Compound & Space group & Theory & Result \\
\hline
orthorhombic MgNiSn$_{3}$ intermetallic & Cmmm, orthorhombic & DFT-r2SCAN & absorption of a small sphere in water (400 to 700 nm) 13 μm²/μm³; absorption of a small sphere in water (700 to 1350 nm) 4.8 μm²/μm³ \\
monoclinic sodium zinc gallium bromide NaZn$_{2}$GaBr$_{6}$ & C2/c, monoclinic & r²SCAN+rVV10 & field gradient Vzz (Na) -0.63 ×10²¹ V/m²; field gradient's asymmetry (Na) 0.09; quadrupole coupling size (Na) 1.59 MHz; highest NQR line (Na) 0.796 MHz; field gradient Vzz (Zn) 2.54 ×10²¹ V/m²; field gradient's asymmetry (Zn) 0.94 \\
monoclinic Ba$_{3}$Sr$_{4}$Ca$_{2}$ intermetallic & C2/m, monoclinic & DFT-r2SCAN & formation energy 0.0 eV per atom \\
trigonal sodium magnesium neptunium bromide NaMgNpBr$_{6}$ & P$\bar{3}$1c, trigonal & r²SCAN+U & mean Bader basin volume (Na) 10.4 Å³; mean Bader basin volume (Mg) 6.0 Å³; mean Bader basin volume (Np) 22.4 Å³; mean Bader basin volume (Br) 41.1 Å³ \\
tetragonal vanadium molybdenum oxide V$_{2}$MoO$_{6}$ & P4$_{2}$/mnm, tetragonal & r²SCAN+U & absorption of a small sphere in water (400 to 700 nm) 7.4 μm²/μm³; absorption of a small sphere in water (700 to 1350 nm) 12 μm²/μm³ \\
orthorhombic Pt$_{6}$Cu$_{5}$Au intermetallic & Immm, orthorhombic & DFT-r2SCAN & nearest neighbours (Pt–Cu) 2.58 Å; nearest neighbours (Cu–Au) 2.74 Å \\
CaCr2(P2O7)2 & P1 & r²SCAN+U & calculated band gap 2.9 eV \\
triclinic IrAs$_{3}$O$_{9}$ & P$\bar{1}$, triclinic & DFT-r2SCAN & volume 16 Å³ per atom \\
triclinic KCdGeP$_{2}$ & P$\bar{1}$, triclinic & r²SCAN+rVV10 & distance to the next valence band 0.30 eV \\
monoclinic rubidium plutonium selenide Rb$_{2}$PuSe$_{3}$ & C2/m, monoclinic & DFT-HSE06 & calculated band gap 1.2 eV \\
orthorhombic Pd$_{8}$AgBi$_{2}$ intermetallic & Immm, orthorhombic & DFT-r2SCAN & elastic constant (C11) 166 GPa; elastic constant (C12) 123 GPa; elastic constant (C13) 120 GPa; elastic constant (C22) 166 GPa; elastic constant (C23) 127 GPa; elastic constant (C33) 166 GPa \\
orthorhombic LaCu intermetallic & Cmcm, orthorhombic & DFT-r2SCAN & interband ε2 (3 eV) 8.9; interband ε2 (5 eV) 5.1 \\